| crystal | space group | system | theory | remark | result | experiment |
|---|---|---|---|---|---|---|
| intermetallic TiCo3Ni5 | Imm2, #44 | - | OFR2 | doubtful: it includes the strain energy of another functional's geometry | energy of formation -0.13 eV/atom | - |
| La4Al2O | I4/mmm | - | MACE-MPA-0 (machine-learned potential) | without LO-TO splitting | top optical phonon 290 cm-1 | - |
| NaTaF6 (sodium tantalum fluoride) | Fm-3m, #225 | +2% equibiaxial strain in (111) | r2SCAN | - | energy relative to the unstrained cell 0.645 meV/atom; mean in-plane stress, positive in tension 0.445 GPa | - |
| MgPb3S4 | C2/m | -1% biaxial strain in the (001) plane | LDA | - | hole mass (harmonic mean over directions) 0.220 m_e | - |
| β-AgGaO2 | - | -0.5% equibiaxial strain in (100) | r2SCAN | - | onset of strong absorption (10 per μm) 3.297 eV; reflectance at 589 nm 13.00 %; refractive index at 589 nm 2.090; extinction coefficient at 589 nm 0.247; refractive index at 193 nm 1.950; extinction coefficient at 193 nm 0.692 | - |
| MgTiGe2O7 | C2 | - | HSE06+BSE | - | binding energy of the lowest direct exciton 1.548 eV; energy of the lowest bright exciton 3.929 eV; refractive index at 589 nm with excitons 1.986 | - |
| Sr3CoZnO6 (strontium cobalt zinc oxide) | R-3c, #167 | magnetic ordering: ferromagnetic | r2SCAN | - | lattice constant a 9.516 Å; lattice constant c 10.84 Å; density 5.665 g/cm³; mean distance to the nearest neighbour 2.094 Å | Sr3CoZnO6 (K4CdCl6 type, R-3c): a = 9.552, c = 10.888 Å |
| Si4H8N2S2 | C2/c | -1% biaxial strain in the (100) plane | r²SCAN+rVV10 | - | calculated band gap 3.41 eV | - |
| FrK2Ag3Sb2 (francium potassium silver antimonide) | R-3m, #166 | - | PBEsol | - | bulk modulus 21 GPa | - |
| CaC2-III | - | - | DD-PBE0 | - | calculated smallest direct gap 4.918 eV | - |
| Zr3NbAl2C2 (zirconium niobium aluminum carbide) | P-3m1, #164 | P-3m1 atomic arrangement with 0% mixed pairs | MACE-MPA-0 (machine-learned potential) | - | volume 16.6 Å³/atom | - |
| Sc3In3SnSe8 | R-3m | - | HSE06 | - | density of states within about 0.4 eV of the Fermi level 0.095 states/eV per atom | - |
| Cs2RuCl2Br4 | I4/mmm, #139 | - | HSE06 | - | net moment 0.22 μB/atom | - |
| Sr8AgN4 (strontium silver nitride) | R-3m, #166 | - | PET-OMAD-S (machine-learned potential) | - | bulk modulus 24 GPa | - |
| Hg3SnSe2Br6 | C2/m | - | LDA | - | mean electron mass 0.63 m_e | - |
| intermetallic Pt7Al | Fm-3m, #225 | - | LDA | - | density of states within about 0.2 eV of the Fermi level 1.191 states/eV per atom | - |
| Pb4Ga4GeS12 | P-42_1c, #114 | (001) plane strained biaxially by +3.6%, remaining dimensions unchanged | LDA | - | calculated band gap 2.37 eV | unstrained Pb4Ga4GeS12 (tetragonal, P-421c): band gap = 2.35 eV (approximate) |
| K2GeI4 | I4/mmm, #139 | - | HLE17 | - | mean electron mass 0.19 m_e | - |
| intermetallic PuIn2 | Fd-3m, #227 | - | HSE06 | - | spin polarisation near the Fermi level 50.65 %; largest spin moment on one atom 5.512 μB | - |
| SrIn2CdCl6 (strontium indium cadmium chloride) | R3, #146 | - | LDA | doubtful: it relaxed to a cell whose proportions differ from the given one's by over 8% | mean electron mass 0.93 m_e | - |
| TaAlGe (tantalum aluminum germanide) | Cmcm, #63 | - | r2SCAN | - | energy of formation -0.20 eV/atom | - |
| intermetallic CuNi5Al2 | I4/mmm, #139 | - | PET-OMat-S (machine-learned potential) | - | lowest optical phonon at the zone centre (negative if imaginary) 120.6 cm⁻¹ | - |
| Ta2MoO8 (tantalum molybdenum oxide) | Cmm2, #35 | (100) plane strained biaxially by +2.4%, remaining dimensions unchanged | r2SCAN | - | mean distance to the nearest neighbour 1.871 Å; shortest distance from O to its first shell of neighbours 1.712 Å; longest distance from O to its first shell of neighbours 2.285 Å | - |
| intermetallic V2NiRh | Cmcm, #63 | - | r2SCAN | - | volume 12.6 Å³/atom | - |
| intermetallic MgYAu2 | P6_3/mmc, #194 | - | PET-OMAD-S (machine-learned potential) | - | bulk modulus 94 GPa | - |
| RaSr2Hg6As6 (radium strontium mercury arsenide) | P-31m, #162 | - | PBEsol | - | calculated band gap 0.00 eV | - |
| Pt2Re2Se5Te3 | P3m1, #156 | - | GAM | - | net moment 0.06 μB/atom | - |
| intermetallic Be8HfTa3 | Fmmm, #69 | - | r²SCAN+SOC | - | density of states within about 0.4 eV of the Fermi level 0.332 states/eV per atom | - |
| CuNCO | P2_1/m, #11 | - | HSE06+D3 | - | lattice constant a 3.514 Å; lattice constant b 5.683 Å; lattice constant c 5.830 Å; density 3.015 g/cm³; mean distance to the nearest neighbour 1.357 Å; β of the conventional cell 86.92 ° | - |
| TaWNb2Si4As4 | I4mm, #107 | same cell size and shape as TaWNb2Si4P4 | PET-OMat-S (machine-learned potential) | - | elastic constant C44 114.8 GPa; Poisson's ratio (Hill average) 0.266; longitudinal speed of sound in a polycrystal 6.496 km/s; transverse speed of sound in a polycrystal 3.666 km/s; elastic Debye temperature 492.2 K | - |
| TiMnS8 | P422 | - | r2SCAN | - | density of states within about 0.2 eV of the Fermi level 0.243 states/eV per atom | - |
| Mg2HfO4 (magnesium hafnium oxide) | C2/m, #12 | - | PBEsol | - | hole mass (harmonic mean over directions) 0.861 m_e; median energy of the optical transitions 9.089 eV | - |